First-principles data

SnMg3SrN4 (space group Cm, no. 8) / r2SCAN / D_calc 4.38 g/cm³ / energy above the lowest-energy combination of other phases 34 meV per atom / E_coh per atom 4.00 eV/atom
AgMnVO4 (space group Pnma) / r2SCAN+U / D_calc 5.26 g/cm³ / energy above the lowest-energy combination of other phases 11 meV per atom
Ag4GeTe4 (space group P21/c, no. 14) / r2SCAN / D_calc 6.34 g/cm³ / energy above the lowest-energy combination of other phases 15 meV per atom / E_coh per atom 2.80 eV/atom
Ta2AlO6 (space group P42/mnm, no. 136) / r2SCAN / D_calc 8.36 g/cm³ / energy above the lowest-energy combination of other phases 34 meV per atom / E_coh per atom 7.13 eV/atom
Al4PdSr (space group Pmma, no. 51) / r2SCAN / D_calc 4.16 g/cm³ / energy above the lowest-energy combination of other phases 45 meV per atom / E_coh per atom 3.86 eV/atom / electronic DOS g(EF) 0.28 per eV per atom
LaPtGa3 (space group I-4m2) / r2SCAN / D_calc 9.19 g/cm³ / energy above the lowest-energy combination of other phases 92 meV per atom / E_coh per atom 4.46 eV/atom / electronic DOS g(EF) 0.40 per eV per atom
YRb3F6 (space group Fm-3m, no. 225) / r2SCAN+rVV10 / D_calc 3.56 g/cm³ / energy above the lowest-energy combination of other phases 84 meV per atom / E_coh per atom 4.75 eV/atom
MoZrN2 (space group Pnma, no. 62) / r2SCAN+rVV10 / D_calc 8.16 g/cm³ / energy above the lowest-energy combination of other phases -38 meV per atom / E_coh per atom 6.75 eV/atom / electronic DOS g(EF) 0.29 per eV per atom
V2CeO5 (space group Pbam, no. 55) / r2SCAN / D_calc 5.64 g/cm³ / energy above the lowest-energy combination of other phases -10 meV per atom / E_coh per atom 6.51 eV/atom
Sn3Na8 (space group R-3m, no. 166) / r2SCAN / D_calc 2.98 g/cm³ / energy above the lowest-energy combination of other phases 2 meV per atom / E_coh per atom 1.91 eV/atom / electronic DOS g(EF) 0.28 per eV per atom
Be2Er2GeO7 (space group P-421m, no. 113) / r2SCANh / D_calc 7.03 g/cm³ / energy above the lowest-energy combination of other phases -8 meV per atom
Ag3K2RbAs2 (space group R-3m, no. 166) / r2SCAN+rVV10 / D_calc 4.83 g/cm³ / energy above the lowest-energy combination of other phases -15 meV per atom / E_coh per atom 2.72 eV/atom
Au3Sr2As (space group Fmmm, no. 69) / PBEsol / D_calc 9.56 g/cm³ / energy above the lowest-energy combination of other phases 38 meV per atom / electronic DOS g(EF) 0.37 per eV per atom
ErFeIr (space group Imma) / r2SCAN / D_calc 13.62 g/cm³ / energy above the lowest-energy combination of other phases 9 meV per atom / electronic DOS g(EF) 0.52 per eV per atom
AlCa3N3 (space group P21/c, no. 14) / r2SCAN / D_calc 3.09 g/cm³ / energy above the lowest-energy combination of other phases -8 meV per atom / E_coh per atom 4.67 eV/atom; vs expt.: density 2.993 g/cm³ (monoclinic, single crystal, calculated from X-ray cell)
IrTa8 (space group R-3, no. 148) / optB86b-vdW / D_calc 17.45 g/cm³ / energy above the lowest-energy combination of other phases 20 meV per atom / electronic DOS g(EF) 0.82 per eV per atom
Ta2Re (space group I4/mmm) / r2SCAN / D_calc 18.11 g/cm³ / energy above the lowest-energy combination of other phases -15 meV per atom / E_coh per atom 8.23 eV/atom / electronic DOS g(EF) 0.34 per eV per atom
LaNi5Ge2 (space group Immm) / r2SCAN / D_calc 8.20 g/cm³ / energy above the lowest-energy combination of other phases 60 meV per atom / electronic DOS g(EF) 0.64 per eV per atom
LiTi2S4 (space group C2/m) / r2SCAN+rVV10 / D_calc 3.11 g/cm³ / energy above the lowest-energy combination of other phases -7 meV per atom / E_coh per atom 5.01 eV/atom / electronic DOS g(EF) 0.43 per eV per atom
mitrofanovite Pt3Te4 / r2SCAN+rVV10 / D_calc 10.97 g/cm³ / energy above the lowest-energy combination of other phases -6 meV per atom / E_coh per atom 4.46 eV/atom / electronic DOS g(EF) 0.29 per eV per atom
La2GeP (space group Cmcm) / r2SCAN / D_calc 5.70 g/cm³ / energy above the lowest-energy combination of other phases 3 meV per atom / E_coh per atom 5.16 eV/atom / electronic DOS g(EF) 0.40 per eV per atom
Bi3Sc4Se (space group Cmmm, no. 65) / r2SCAN / D_calc 7.22 g/cm³ / energy above the lowest-energy combination of other phases 46 meV per atom / E_coh per atom 4.23 eV/atom / electronic DOS g(EF) 0.34 per eV per atom
ordered ZnSe0.875S0.125 (space group F-43m, no. 216) / HSE06 / D_calc 5.06 g/cm³ / energy above the lowest-energy combination of other phases 5 meV per atom
RuMgLaSrO6 (space group Pc, no. 7) / r2SCAN / D_calc 6.07 g/cm³ / energy above the lowest-energy combination of other phases -21 meV per atom / E_coh per atom 5.77 eV/atom
Nb3C2 (space group R-3m) / r2SCAN / D_calc 7.75 g/cm³ / E_coh per atom 7.54 eV/atom / electronic DOS g(EF) 0.34 per eV per atom
Ba4Nb2O9 (space group P-6) / r2SCAN / D_calc 5.61 g/cm³ / E_coh per atom 6.24 eV/atom
FeCuAg2O4 (space group C2/m, no. 12) / r2SCAN+U / D_calc 6.66 g/cm³ / energy above the lowest-energy combination of other phases 37 meV per atom / electronic DOS g(EF) 0.28 per eV per atom
Zr6RuBi2 (space group P-62m) / r2SCAN / D_calc 8.71 g/cm³ / energy above the lowest-energy combination of other phases -5 meV per atom / E_coh per atom 5.45 eV/atom / electronic DOS g(EF) 0.90 per eV per atom
Ta4Bi5NaO18 (space group Cm, no. 8) / r2SCAN / D_calc 9.12 g/cm³ / energy above the lowest-energy combination of other phases -1 meV per atom / E_coh per atom 5.72 eV/atom
MgP2 (space group Pna21) / r2SCAN / D_calc 2.07 g/cm³ / energy above the lowest-energy combination of other phases 63 meV per atom / E_coh per atom 3.31 eV/atom
Mn2Cr3TiB4 (space group Amm2, no. 38) / r2SCAN / D_calc 6.31 g/cm³ / energy above the lowest-energy combination of other phases 104 meV per atom / E_coh per atom 5.05 eV/atom / electronic DOS g(EF) 0.63 per eV per atom
InZn3Sc4 (space group R-3m, no. 166) / r2SCAN / D_calc 5.23 g/cm³ / energy above the lowest-energy combination of other phases 10 meV per atom / E_coh per atom 3.30 eV/atom / electronic DOS g(EF) 0.80 per eV per atom